BPN$_{2}$ (space group #31); DFT-r2SCAN; net magnetization: 0.00 μ_B/atom
Mn$_{3}$SiSe$_{5}$ (space group #31); r2SCAN+rVV10; density ρ: 4.95 g/cm³; signed distance to the hull of all other phases (positive above): 31 meV atom⁻¹; cohesive energy per atom: 3.95 eV/atom
Hf2CO2 (space group P21/m); r2SCAN+rVV10; density ρ: 11.28 g/cm³; signed distance to the hull of all other phases (positive above): 60 meV atom⁻¹; cohesive energy per atom: 8.06 eV/atom; DOS at the Fermi level: 0.04 per eV per atom
ZrMnAu2 (space group P63/mmc); DFT-r2SCAN; heat of formation: -0.44 eV/atom